LiY₃ [P6₃/mmc] by DFT (PBEsol) => average volume per atom 28.6 Å^3/atom